Calculated properties

Crystal; Space group; System; experimental value; Method; Remark; net magnetization [Bohr magnetons per atom]
FeNi3; P4/mmm; on the lattice of FePt3; unstrained FeNi3 (Cu3Au type, Pm-3m): saturation moment per atom 1.2 μB (ordered, approximate); r2SCAN; doubtful; 0.2
CrRh₂Pb intermetallic; I4/mmm; +1% biaxial strain in the (001) plane; -; TM; -; 0.0
PbPr2Sc2O7; I4/mmm; at 6 GPa; -; PBEsol; -; 0.3
CrPt3S8; C2/m; -; -; rev-vdW-DF2; -; 0.2
Mn₃Al intermetallic; P6₃/mmc; -; -; MS-PBEl; not the ground state; 1.4
thallium cadmium chromium iodide (TlCdCrI₆); P312; -; -; rSCAN; -; 0.3
infinite-layer LaNiO₂; -; -; -; AM05+U; doubtful; 0.0
TiFe₄In intermetallic; F-43m; -; -; LDA; doubtful; 0.9
FeNi₉Zn₂ intermetallic; P4/mmm; -3% biaxial strain in the (001) plane; -; PBEsol; -; 0.5
Fe5Ir; Amm2; -; -; HSEsol; doubtful; 2.5
GdCuSTe; R-3m; +0.5% uniaxial strain along [0001]; -; PBEsol; -; 1.8
cobalt nickel aluminum oxide (CoNiAl₄O₈); F-43m; -; -; HSE06; not the ground state; 0.4